First-principles data

| Formula | Space group | Case | Method | Remark | Work function [eV] | experimental value |
|---|---|---|---|---|---|---|
| ordered W0.5Mo0.5O3 | Amm2, #38 | sheet, layer count 2 | PBE | doubtful | 7.90 | - |
| VS2 | P-3m1, #164 | sheet, layer count 2 | PBE | - | 5.50 | - |
| PdNi3GeSi(010) | P21/m, #11 | 3.8 Å thick layer | LDA | - | 4.89 | - |
| Co2ZrSi2(100) | I4/mmm, #139 | 5.6 Å thick layer | LDA | - | 4.74 | - |
| Te(001) | Pm-3m, #221 | 12.8 Å thick layer | LDA | - | 4.97 | Te (A8, P3121): work function = 4.73 eV (thermionic) |
| TaAsP(100) | C2/m, #12 | 8.0 Å thick layer | r2SCAN | - | 5.01 | - |
| TiMoC(11-20) | P3m1, #156 | 7.5 Å thick layer | PBE | - | 3.53 | - |
| IrCoSi2 | P21 | (100) surface, 9.2 Å film | r2SCAN | - | 4.85 | - |
| Y8Cl7F | - | sheet | PBEsol | doubtful | 4.65 | - |
| NiCu5 | Cmmm | (010) surface, 15.9 Å film | PBEsol | - | 4.76 | - |
| tetragonal WB(110) | - | 5.5 Å thick layer | r2SCAN | - | 4.71 | - |
| Ru2P(111) | Fm-3m, #225 | 15.8 Å thick layer | vdW-DF | - | 4.38 | - |
| TiNbRu2(110) | P4/mmm, #123 | 6.6 Å thick layer | PBEsol | - | 4.30 | - |
| PdPb2(101) | I4/mcm, #140 | 4.4 Å thick layer | PBEsol | - | 4.14 | - |
| AlCu(001) | Pmmn, #59 | 10.3 Å thick layer | PBE | - | 4.21 | - |
| YIr2Si2 | I4/mmm | (100) surface, 10.0 Å film | r2SCAN | - | 4.50 | - |
| delafossite AgInO2(10-10) | - | 4.8 Å thick layer | PW91 | - | 5.58 | - |
| FeSi-type RuGe(001) | - | 9.8 Å thick layer | PBE | - | 4.56 | - |
| B27 TiSi(001) | - | 10.0 Å thick layer | vdW-DF-C09 | - | 3.91 | - |
| VCoSi(110) | F-43m, #216 | 5.7 Å thick layer | PBE | - | 4.41 | - |
| Si2CGe(11-20) | R3m, #160 | 10.1 Å thick layer | optB86b-vdW | - | 4.57 | - |
| Ta3Ge4Si2(001) | C2, #5 | 6.7 Å thick layer | PBEsol | - | 4.34 | - |
| orthorhombic CrB(001) | - | 5.8 Å thick layer | rev-vdW-DF2 | - | 5.03 | CrB (Cmcm): work function = 3.03 eV (298 K) |
| CoCu2(110) | I4/mmm, #139 | 8.7 Å thick layer | revPBE | - | 4.24 | - |
| TiSi2 | - | (001) film, about 7 Å thick | PBEsol | - | 4.49 | - |
| ScInN2 | R-3m | (10-10) surface, 5.6 Å film | r²SCAN+D3(BJ) | - | 4.70 | - |
| TiSSe | P3m1, #156 | sheet, layer count 2 | MS2 | - | 5.50 | - |
| pyrite-type NiAs2(001) | Pa-3, #205 | 11.6 Å thick layer | r2SCAN | - | 4.90 | - |
| WMoSi4 | C2/m | (100) surface, 15.6 Å film | PBEsol | - | 4.50 | - |
| TiVCN(110) | P4/mmm, #123 | 6.2 Å thick layer | PBEsol | - | 3.60 | - |
| ordered Ge2PBr0.5Cl0.5 | - | C_P (site 1 of 2) in a sheet, x_C = 25% | PBEsol | doubtful | 5.22 | - |
| ordered NiGe0.5Si0.5(010) | P21/m, #11 | 6.7 Å thick layer | PW91 | - | 4.74 | - |